Simulation summary

Formula & Symmetry & System & Functional & Remark & Density of states within about 0.2 eV of the Fermi energy [states/eV per atom] \\
\hline
TiRu3RhAl3 & P4mm & (110) surface, 6.4 Å film & HSE06 & - & 0.425 \\
YScAs & #129 & - & r2SCAN+SOC & - & 0.733 \\
Pt₂B & #70 & (010) surface, 8.6 Å thick & PBEsol & doubtful & 0.342 \\
BiTeSe₄ & #2 & freestanding sheet, 2 monolayers & HSE06+D3(BJ) & doubtful: the cells may differ in a second way, such as a distortion that only some of them made, so their differences needn't come from the stated change & 0.339 \\
Ba₂Y₂Bi₂S & #139 & - & HSE12s & - & 0.951 \\
VCo₂NiSi₅ & #156 & (112̄0) surface, 3.8 Å thick & PBEsol & - & 0.661 \\
Cu₂Sn₃ & - & (0001)-cut slab, with a thickness of about 8 Å & rev-vdW-DF2 & - & 0.624 \\
Au₄CuGa & #65 & (010) surface, 5.4 Å thick & HSE06 & - & 0.250 \\
Mg₃Y₃Zn₂Al & #189 & (101̄0) surface, 6.6 Å thick & HISS & - & 0.750 \\
Sc₅GeTe₅ & #12 & (100) surface, 18.1 Å thick & PBEsol & - & 0.377 \\
ScV4Ru5 & P4/mmm & (110) surface, 4.2 Å film & r2SCAN & - & 0.867 \\
Nb5In2 & C2/m & (100) surface, 5.0 Å film & GAM & doubtful & 1.255 \\
UMoC2 & Pnma & (001) surface, 5.5 Å film & rVV10 & - & 1.252 \\
KAgInCl₆ & #5 & (100) surface, 10.4 Å thick & r2SCAN & - & 0.564 \\
NiZrGeAs & #129 & - & HSE06 & - & 0.422 \\
In₃Se & #166 & (112̄0) surface, 9.8 Å thick & rev-vdW-DF2 & - & 0.422 \\